First-principles data

r²SCAN run on orthorhombic NiCuAl3 (Cmcm, #63), spin-orbit: if heavy finished: phonon-limited resistivity at 300 K along the best direction in r2SCAN, with any correction for spin-orbit coupling = 6.29 μΩ cm, ratio of the highest to the lowest resistivity by direction in r2SCAN, with any correction for spin-orbit coupling = 1.27, phonon-limited resistivity at 77 K by Ziman's formula = 0.69 μΩ cm, rise of the phonon-limited resistivity with temperature at 300 K in r2SCAN, with any correction for spin-orbit coupling = 0.399 % per K, Drude lifetime of the electrons at 300 K in r2SCAN, with any correction for spin-orbit coupling = 23.9 fs, plasma energy in r2SCAN, with any correction for spin-orbit coupling = 5.43 eV
Boltzmann equation in PET-MAD, on a structure that the potential relaxed and DFT didn't run on monoclinic TaV3P4O20 (P2/c, #13), temperature: 300 finished: share of the heat-carrying phonons' scattering that is by four-phonon collisions at 300 K by the Boltzmann equation in a learned potential = 4.8 %, free path beyond which half of the heat is carried at 300 K by the Boltzmann equation in a learned potential = 50.7 nm, lattice thermal conductivity along a at 300 K by the Boltzmann equation in a learned potential = 7.89 W/(m K), lattice thermal conductivity along b at 300 K by the Boltzmann equation in a learned potential = 2.88 W/(m K), lattice thermal conductivity along c at 300 K by the Boltzmann equation in a learned potential = 7.69 W/(m K)